1. Mo(110), with half a layer of O in threefold hollows (2×1), surface Mo atom (bonded to 2 O and 10 Mo, and to N of the adsorbate; 1.0 Å below the adsorbate-free surface's top heavy atom) beside reacted HfCp(NMe2)3 (split into C9H17HfN2 (on Mo and O) and C2H6N (on Mo)), coverage 0.89 per nm²: RPBE ΔSCF on r2SCAN+rVV10 geometries (remark: its lab check passed, but had no case like this; other products may be lower) BE(Mo 3d5/2) relative to the Fermi edge with single-line experimental calibration 228.36 eV, Mo 3d5/2 CLS relative to the substrate component 0.47 eV